PBEsol on r²SCAN+rVV10 geometries run on a free-standing (100) film of 6 cation layers cut from brookite (Pbca) TiO2, indexed on a 9.2 × 5.4 × 5.1 Å cell, with 1 × (3 O replaced by 2 N) on each face per 28 Å² cell (remark: not checked against measurements; these methods wrongly put other TiO2 phases below rutile) finished: energy relative to the bulk rutile (P42/mnm) phase and free NH3 and H2O at 0 K = 953.1 meV per cation, bulk transformation energy from rutile (P42/mnm) to the polymorph from which the slab was cut = -41.9 meV per cation